First-principles data

alpha-cristobalite SiO2 (101) surface, single silanol coverage 4.9 /nm², reaction O-Ga(NMe2)2* + H → O-Ga(NMe2)(NMeCH2)* + H2 (hydrogen abstraction by a radical; following O-H* + Ga(NMe2)3 → O-Ga(NMe2)2* + HNMe2; the grafted Ga is bonded to one O and one OH of the surface), surface cell area 1.63 nm² by r2SCAN+rVV10 → Bader charge of the reacting C atom at the transition state 0.34 e
P1 Ta1 in #109, free-standing (001) slab, 0.57 nm thick,, asymmetric slab of 4 atomic layers, ordered O adlayer (9 atoms/nm²) on the Ta-terminated top surface, 300 K, transport along the higher-conductivity in-plane <100> direction by PBEsol on rescaled r2SCAN geometries (remark: not checked against measurements) → ballistic conductance per width (Fermi level shifted by -0.2 eV) 3.32 G₀/nm, ballistic conductance per width (Fermi level shifted by -0.1 eV) 4.14 G₀/nm, ballistic conductance per width (Fermi level shifted by +0.1 eV) 4.31 G₀/nm, ballistic conductance per width (Fermi level shifted by +0.2 eV) 4.33 G₀/nm
rutile TiO2 supercell (16 formula units) with 1 Dy substituting for Ti and 1 F for O, clamped single-domain crystal at 0 K, lowest-energy atomic arrangement found, optimized at zero stress, space group Cm, referred to ideal rutile axes a ≤ b by DFT (LDA) (remark: the same calculation in r2SCAN+rVV10 missed its lab check; the rutile cell can't hold a distortion that may lower it; the cell is polar, so this may be a frozen ferroelectric's response; undoped rutile TiO2 comes out much too soft) → mean static permittivity 154, static permittivity along a 111, static permittivity along b 110, static permittivity along c 241
Ge(100)-(2×1), with one H on each dimer atom, etch step (*Ge)2(*GeH)GeF + H2O(g) → (*Ge)2GeF(OH) + *GeH2 (H2O breaking the Ge-Ge dimer bond), 1.28 nm² cell by HSE06-D3(BJ)//r2SCAN+rVV10 (remark: not checked against measurements) → adsorption energy before reaction (negative if bound) -0.41 eV
reaction Hf(MeCp)(CH3)* → Hf(MeCp)* + CH3* on Si-terminated HfSi(210) (axes b < c < a) by harmonic transition-state theory on RPBE//rev-vdW-DF2 → log10 of the forward rate constant in s⁻¹ (200 °C) -1.4, log10 of the forward rate constant in s⁻¹ (300 °C) 1.2, log10 of the forward rate constant in s⁻¹ (400 °C) 3.0, log10 of the backward rate constant in s⁻¹ (300 °C, per site at unit coverages) 10.3
hydroxylated (-111) surface of monoclinic ZrO2 with 4.5 bridging OH groups per nm², C atom (bonded to 3 H and C) of intact adsorbed Pt(MeCp)Me3, surface concentration Γ = 0.75 nm⁻² by PBEsol ΔSCF on r2SCAN+rVV10 geometries (remark: not checked against measurements) → core-level C 1s binding-energy shift (relative to C bonded to 3 H and C in gaseous Pt(MeCp)Me3) -0.91 eV
a-In–Ga–Zn–O with cation ratio In:Ga:Zn = 3:2:1, In atom (bonded to 6 O at 2.08 to 2.53 Å), undefected host, quenched structure no. 7 by HSE06 on r2SCAN geometries (remark: such values missed their lab check, which had only other elements; a learned potential made the glass) → quadrupole coupling C_Q of ¹¹⁵In 241 MHz
H3PO4-mediated Si–O bond scission in the SiO2 model cluster Si(OSiH3)(OH)2-OSiH3 in water, 1 further explicit water, etchant at 1 mol/L, a second alternative to the lowest path found, associative path by r2SCAN-D4/SMD//B3LYP-D4 (remark: this method missed its lab check; a structure keeps a stray imaginary mode) → Gibbs energy barrier at 25 °C (largest rise from the reactants or any minimum reached first) 73.0 kJ/mol
diamond (C), interstitial C next to a H interstitial, total magnetic moment 1 μB for q = 0 and 0 μB for q = -1 by HISS (remark: such values missed their lab check) → emission width at 0 K (electron capture at charge 0) 0.18 eV, emission width at 0 K (hole capture at charge -1) 0.19 eV
MoO2Cl2 on the bare nickel (100) surface, coverage 1.04 per nm², reacted: split into MoO2Cl (on Ni) and Cl (on Ni), 1 Mo-Cl bond opened by r2SCAN+rVV10 (remark: this method missed its lab check; other products may be lower) → reactive adsorption energy from the gas (negative if exothermic) -4.19 eV
the product complex of the gas-phase protolysis NiCp2 + CH3CH2OH → Ni(CH3CH2O)Cp + CpH, triplet by ωB97X-D3(BJ) → entropy at 298 K and 1 bar relative to the separated reactants -140.2 J/(mol K), total Hirshfeld charge on the first reactant's atoms 0.24 e, net spin population on the first reactant's atoms 1.80
2H-WS2, N-for-S substitution, 2H phase, experimental lattice constants, charge state 0, C_3v symmetry by DFT-HSE06 → mean distance from N to 3 W neighbours (for the defect's N) 2.003 Å
β-Si3N4(0001) surface terminated with 6.0 NH2 and 6.0 NH per nm², band of the antisymmetric C-H stretch of CH3 bonded to C (4 modes per cell) at the reacting site after the step Ru(dmbd)(CO)3 → Ru(dmbd)(CO)2* + CO (dmbd = 2,3-dimethylbutadiene), 1.5 nm² supercell by DFT-PBEsol (remark: not checked against measurements; the product may have lower forms) → infrared intensity (per cell, field normal to the surface) 7.6 km/mol
SiHI2 adsorbed on Si-terminated C54-TiSi2(111) precovered with 10.3 CH3 per nm², 1.36 nm² cell by optB88-vdW//rev-vdW-DF2 (remark: the same calculation in rev-vdW-DF2 missed its lab check on clean surfaces; the surface itself rearranges; includes a transfer of charge that depends on the cell, and is probably overstated; the layer has a lower arrangement that the search missed; may include a further rebuilding of the surface) → formation energy (against HI(g), SiH4(g) and H2(g)) -1.06 eV
Ni3 Si1 in #221, vanadium diffusion by exchange with a vacancy, Ni-site substitutional–vacancy pair, vacancy also on the Ni site by RPBE on r2SCAN geometries (remark: the same calculation in r2SCAN missed its lab check; an upper bound) → activation energy of diffusion at a fixed vacancy concentration 0.78 eV
amorphous Ga-Zn oxide (Ga:Zn = 1:5), Zn atom (bonded to 4 O at 1.92 to 2.05 Å) (the lower in coupling of 2 such), defect-free, quenched sample 6 by DFT-r2SCAN (remark: such values missed their lab check; a learned potential made the glass) → quadrupole coupling C_Q of ⁶⁷Zn 12.7 MHz, field-gradient asymmetry η 0.81
clean β-Mo2N (001) surface, ordered monolayer of the carboxylic acid C5H10O2 (R-COOH → RCOO* + ½ H2, R = butyl) by BEEF-vdW on rev-vdW-DF2 geometries (remark: this kind of calculation missed its lab check; r2SCAN+rVV10's magnetism here may be an artefact) → packing density with the lowest energy per molecule (out of 3.69 and 5.54) 3.69 molecules/nm²
the reaction Rh(EtCp)(chd)(g) + 69/2 O3(g) → Rh(s) + 13 CO2(g) + 69/2 O2(g) + 17/2 H2O(g), chd: 1,3-cyclohexadiene by RPBE//rev-vdW-DF2 (remark: this method missed its lab check, putting depositions too far uphill) → electronic reaction energy -121.72 eV, reaction free energy with each gas at 1 bar (200 °C) -135.41 eV, reaction free energy with each gas at 1 bar (300 °C) -138.38 eV, reaction free energy with each gas at 1 bar (400 °C) -141.29 eV
low-density amorphous InGaZnO4 (4.75 g/cm³), O atom (neighbours Zn at 1.89 Å (which has 3 O), Zn at 1.89 Å (4 O), In at 2.11 Å (4 O); 4.36 Å from the defect) at an O vacancy holding one H (charge 0; as H on metal; the missing O was bonded to 3 In; nearest metals In at 2.2 Å, In at 2.3 Å, In at 2.4 Å, Zn at 3.2 Å and In at 3.7 Å) by LAK on r2SCAN geometries (remark: not checked against measurements; a learned potential made the glass; it may ionize in a larger cell; this form is never the stable one in HSE06) → isotropic ¹⁷O hyperfine coupling -34.6 MHz, principal ¹⁷O hyperfine value (smallest in size) -27.7 MHz, principal ¹⁷O hyperfine value (middle in size) -28.2 MHz, principal ¹⁷O hyperfine value (largest in size) -48.0 MHz
adsorbate-free GaAs(110), etch step (*As)2(*AsH)GaF → the surface without it + GaF(g) (GaF leaving; once the site has reacted with 1 HF), 1.35 nm² supercell by r2SCAN+rVV10 (remark: a structure isn't fully relaxed; it's only for a move to another site; its k-points omit Γ, so the gap may be too wide; the saddle may be that of another motion) → computed gap of the thin slab with its surface states (at the transition state) 0.15 eV
cubic Y2O3 in #206, Ge-for-Y substitution next to interstitial O, charge +2, spin 1/2, on the Y site with 6 O at a mean 2.28 Å, about C1 symmetry, nucleus: Y with 7 O at 2.23 to 2.54 Å, 2.26 Å from the atom with the most spin by DFT-HSE06 (remark: the isotropic part lacks core polarization) → isotropic ⁸⁹Y hyperfine coupling a 5.71 MHz, axial ⁸⁹Y hyperfine coupling b (A∥ = a + 2b) 0.21 MHz
SiF3–NHCH3 + H3O⁺(aq) (Si–N acid hydrolysis, SiCN cluster model), 1 M etchant, 3 more waters treated explicitly, associative channel by LC-ωPBE-D3(BJ)/SMD//B3LYP-D4 (remark: this method missed its lab check; probably too high, as the hydronium must stay beside the bond) → Gibbs energy of the reactant complex relative to the separated reactants (25 °C) 44.2 kJ/mol, Gibbs energy of the first transition state relative to the separated reactants (Si-O forms, 25 °C) 49.8 kJ/mol, Gibbs energy of the first intermediate relative to the separated reactants (adduct, 25 °C) -18.5 kJ/mol, Gibbs energy of the second transition state relative to the separated reactants (H transfer, 25 °C) -19.4 kJ/mol, Gibbs energy of the second intermediate relative to the separated reactants (adduct, 25 °C) -36.4 kJ/mol, Gibbs energy of the third transition state relative to the separated reactants (Si-N breaks and H transfer, 25 °C) 24.8 kJ/mol
alpha-Al2O3 in R-3c, Ca on Al's site next to Si on Al's site, in its lowest form at each charge by DFT-HSE06 (remark: its two charges lie on unlike sites or axes; not checked against measurements) → transition level above valence band (0/-2) 7.37 eV, pressure coefficient of the transition level's height above the valence band (0/-2) 42 meV/GPa, pressure coefficient of the transition level's depth below the conduction band (0/-2) 9 meV/GPa
a-In–Ga–Zn–O with cation ratio In:Ga:Zn = 5:1:3, In atom (with a share of the trapped electrons; neighbours O at 2.07, 2.17, 2.21 and 2.23 Å; nearest metal Zn at 3.04 Å; 1.83 Å from the defect) at an O vacancy with one H 3.8 Å away (charge -1; as H on metal; the missing O was bonded to 1 Ga and 2 Zn; the metals nearest to the vacant site are In at 1.6 Å, In at 1.8 Å, Zn at 1.9 Å, Zn at 3.5 Å and In at 3.6 Å) by HSE06 on r2SCAN geometries (remark: such values missed their lab check, which had only other elements; a learned potential made the glass; it may ionize in a larger cell; metals trap two of the electrons, and in HSE06 such forms are almost never as stable as charge +1) → quadrupole coupling C_Q of ¹¹⁵In -315 MHz, field-gradient asymmetry η 0.41